[optB88-vdW] Mg2Y (I4/mmm): elastic Debye temperature θ_D = 311.1 K
[HSE] PbSn2Si (C2, #5): elastic Debye temperature θ_D = 224.1 K
[LDA] IrLiSe2 (P-3m1, #164): elastic Debye temperature θ_D = 289.4 K
[SevenNet-0 (machine-learned potential)] BGaAl3As5 (Imm2): elastic Debye temperature θ_D = 328.0 K
[GGA-PBEsol] Mg5SrAs4 (P-3m1, #164): elastic Debye temperature θ_D = 330.4 K
[PET-OMAD-S (machine-learned potential)] Al2GaB2N5 (Imm2, #44): elastic Debye temperature θ_D = 980.8 K
[PET-MAD-S 1.6 (machine-learned potential)] AlZnMgCuS4 (I-4, #82): elastic Debye temperature θ_D = 373.7 K
[GGA-PBEsol] HfZnO3 (R3c, #161): elastic Debye temperature θ_D = 445.0 K
[MACE-MPA-0 (machine-learned potential)] AlGa2InSb4 (Amm2, #38): elastic Debye temperature θ_D = 223.9 K
[LDA] ZrHfCO (P4/mmm, #123): elastic Debye temperature θ_D = 536.4 K
[GGA-PBEsol] In4Ga2P3Bi3 (Pmm2): elastic Debye temperature θ_D = 188.5 K
[GGA-PBEsol] Ir6Lu2YCa3 (Cmmm, #65): elastic Debye temperature θ_D = 251.2 K